Computed values

According to MACE-MPA-0 (machine-learned potential), trigonal Sn3Ge2Si7 in No. 156 (-1% biaxial strain in the (11-20) plane) has an average volume per atom of 24.1 A^3/atom.